DFT results

Q: What does r²SCAN give for Zr₂HfC₂ in C2/c, No. 15?
A: The ratio of absorption cross-section to particle volume for a small sphere suspended in water at wavelengths of 400 to 700 nm is 16 μm²/μm³ and the ratio of absorption cross-section to particle volume for a small sphere suspended in water at wavelengths of 700 to 1350 nm is 7.4 μm²/μm³.

Q: What does r²SCAN give for Al₂RuFe in P2/m, No. 10?
A: The ρλ along the worst axis is 34.3 ×10⁻¹⁶ Ω m².

Q: What does r²SCAN give for V₈Ti₅ in R3̄m, No. 166?
A: The mean atomic volume is 15.2 Å^3/atom.

Task: estimate the r²SCAN+rVV10 result for Li2Hf(OH)6 in R-3.
Answer: electron DOS effective mass 0.54 m_e, 300 K effective density of conduction-band states NC 1e+19 cm⁻³, E_CB2 − E_CB1 0.62 eV, effective hole mass 3.5 m_e, effective hole mass for density of states calculations 8.5 m_e and effective density of states in the valence band at 300 K 6.2e+20 cm⁻³

Task: estimate the r²SCAN result for UCa₂H₈ in Immm, No. 71.
Answer: electric field gradient Vzz at Ca 0.94 ×10²¹ V/m², asymmetry parameter of the electric field gradient at Ca 0.01, Ca quadrupolar coupling constant CQ (absolute value) 0.929 MHz and highest Ca NQR frequency 0.199 MHz

Q: What does r²SCAN give for IrNiP in F4̄3m, No. 216?
A: The minimum Ir–P interatomic distance is 2.33 angstrom and the minimum Ni–P interatomic distance is 2.33 angstrom.

Task: estimate the HSE06 result for Sc₂K₃SbTe₆ in C2/m, No. 12.
Answer: calculated lowest direct bandgap 2.29 eV, calculated band gap with SOC 2.03 eV and calculated spin-orbit-corrected direct band-gap energy 2.13 eV

Q: What does r²SCAN+rVV10 give for La₃SbAsO in P2₁/m, No. 11?
A: The Sb 5p electron count per atom (filled states) is 3.8, the DOS-weighted average of E − EF over occupied Sb 5p states is -2.20 eV, the As 4s electron count per atom (filled states) is 1.5, the DOS-weighted average of E − EF over occupied As 4s states is -10.50 eV, the As 4p electron count per atom (filled states) is 3.8 and the DOS-weighted average of E − EF over occupied As 4p states is -2.55 eV.

Task: estimate the r²SCAN result for GaRu₂As in P4/mmm, No. 123.
Answer: mean ε2 over 800–2500 nm (interband only, no Drude term) 11

Task: estimate the r²SCAN result for Al₁₀Ge₂O₁₉ in Cmc2₁, No. 36.
Answer: 11 component of the elastic stiffness tensor in Voigt notation 333 GPa, 12 component of the elastic stiffness tensor in Voigt notation 103 GPa, 13 component of the elastic stiffness tensor in Voigt notation 142 GPa, 22 component of the elastic stiffness tensor in Voigt notation 232 GPa, 23 component of the elastic stiffness tensor in Voigt notation 82.6 GPa and 33 component of the elastic stiffness tensor in Voigt notation 237 GPa

Task: estimate the r²SCAN result for Ti₂Se₃ in P2₁/m, No. 11.
Answer: mean atomic volume 20.8 Å^3/atom

Task: estimate the r²SCAN result for Au₆Ca₂Ge in P3̄m1, No. 164.
Answer: DOS(EF) (with SOC) 0.34 per eV per atom

Task: estimate the r²SCAN result for GaAl in C2/m.
Answer: ε1 at 633 nm -64 and imaginary part of the dielectric function at 633 nm 17

Task: estimate the r²SCAN result for Ru₆Ta₅Sc in Cmmm, No. 65.
Answer: Sc 3d electron count per atom (filled states) 1.8, DOS-weighted average of E − EF over occupied Sc 3d states -3.23 eV, Ta 5d electron count per atom (filled states) 3.8, DOS-weighted average of E − EF over occupied Ta 5d states -3.71 eV, Ru 4d electron count per atom (filled states) 7.3 and DOS-weighted average of E − EF over occupied Ru 4d states -3.60 eV

Q: What does r²SCAN give for AlPt₂SrGe in P4/nmm, No. 129?
A: The modulus of rigidity (G) is 25.9 GPa, the elastic modulus is 71.7 GPa, the Poisson ratio is 0.39, the crystallographic density Dx is 9.77 g/cm^3, the bulk modulus is 105 GPa and the elastic anisotropy index Aᵁ is 4.0.

Task: estimate the r²SCAN result for SnPt₃La in P4mm, No. 99.
Answer: minimum Pt–Sn interatomic distance 2.58 angstrom and minimum La–Pt interatomic distance 2.98 angstrom

Q: What does r²SCAN+rVV10 give for Sr2SBr2 in P-3m1?
A: The ab-plane hole mass is 2.0 m_e and the hole mass parallel to the c-axis is 0.84 m_e.

Q: What does HSE06 give for SnTi₃O₈ in P2, No. 3?
A: The calculated lowest direct bandgap is 4.17 eV, the calculated band gap with SOC is 4.01 eV and the calculated spin-orbit-corrected direct band-gap energy is 4.17 eV.

Q: What does r²SCAN give for In₂TiHf in P4/mmm, No. 123?
A: The minimum Hf–Ti interatomic distance is 3.05 angstrom and the closest In–In contact distance is 3.05 angstrom.

Task: estimate the r²SCAN+U result for NbCrCa₂O₆ in P2₁/c, No. 14.
Answer: Curie–Weiss temperature -78 K

Q: What does r²SCAN give for GaNi₃Ca₄ in Pmm2, No. 25?
A: The closest Ni–Ni contact distance is 2.25 angstrom, the minimum Ni–Ga interatomic distance is 2.33 angstrom, the minimum Ca–Ni interatomic distance is 2.85 angstrom and the minimum Ca–Ga interatomic distance is 3.05 angstrom.

Q: What does r²SCAN give for Cu₂SiSeS₂ in Imm2, No. 44?
A: The 11 component of the elastic stiffness tensor in Voigt notation is 136 GPa, the 12 component of the elastic stiffness tensor in Voigt notation is 40.4 GPa, the 13 component of the elastic stiffness tensor in Voigt notation is 68.1 GPa, the 22 component of the elastic stiffness tensor in Voigt notation is 145 GPa, the 23 component of the elastic stiffness tensor in Voigt notation is 63.0 GPa and the 33 component of the elastic stiffness tensor in Voigt notation is 112 GPa.

Q: What does r²SCAN give for LuTaO₄ (lutetium orthotantalate) in I4₁/a, No. 88?
A: The O 2p electron count per atom (filled states) is 4.9 and the DOS-weighted average of E − E_VBM over occupied O 2p states is -2.33 eV.

Q: What does r²SCAN give for Sc₈Se in P6̄2m, No. 189 (remark: metallic, and in good metals electrons carry most of the heat)?
A: The K/μ is 1.48, the longitudinal acoustic velocity is 5.81 km/s, the speed of sound (transverse waves) is 3.46 km/s, the average sound velocity is 3.83 km/s, the θ_Debye is 399 K and the glass limit of κ_lat is 0.87 W/(m·K).